First-principles data

Q: What does HSE06 give for the (110) surface of Mg5Pd4Sn (P4/mmm) (4.4 Å film)?
A: The theoretical VBM–CBM gap is 0.00 eV.

Q: What does HSE06 give for Au2GeSb(001) surface (Pmmn, #59) (slab thickness = 14.8 Å)?
A: The theoretical VBM–CBM gap is 0.00 eV.

Task: estimate the HSE06 result for a (010) film of YAlO3 (about 11 Å thick (on the ordered crystal's own axes), with S for the outermost O).
Answer: theoretical VBM–CBM gap 3.09 eV

Q: What does HISS give for the (001) surface of SrNiO3 (Pnma) (5.3 Å film)?
A: The theoretical VBM–CBM gap is 1.88 eV.

Q: What does TM give for Ru2NiGa3 (P4/mmm, #123)?
A: The theoretical VBM–CBM gap is 0.00 eV.

Q: What does HSE06 give for Ag2HgGeTe4(100) surface (I-42m, #121) (slab thickness = 12.7 Å)?
A: The theoretical VBM–CBM gap is 1.24 eV.

Task: estimate the r2SCAN result for CaCuAs(10-10) surface (P-62m, #189) (slab thickness = 11.7 Å) (remark: doubtful: the gap is so narrow that the bands may be crossed or inverted).
Answer: theoretical VBM–CBM gap 0.04 eV

Task: estimate the HSE06 result for Fe2C (Pbcm).
Answer: theoretical VBM–CBM gap 0.00 eV

Task: estimate the HSE06 result for Ba2SrS3(10-10) surface (P-3m1, #164) (slab thickness = 15.2 Å).
Answer: theoretical VBM–CBM gap 2.12 eV

Task: estimate the PBE0 result for BaSrMgH6 (P3m1, #156).
Answer: theoretical VBM–CBM gap 4.54 eV

Q: What does HSE06 give for Hf2GaN(10-10) surface (P6_3/mmc, #194) (slab thickness = 13.8 Å)?
A: The theoretical VBM–CBM gap is 0.00 eV.

Q: What does r2SCAN give for the (001) surface plane of InAs (indium arsenide) (P4_2/mnm, #136) (slab thickness = 10.8 Å)?
A: The theoretical VBM–CBM gap is 0.58 eV.
Experiment gives bulk InAs (zincblende, F-43m) a band gap of 0.35 eV (300 K).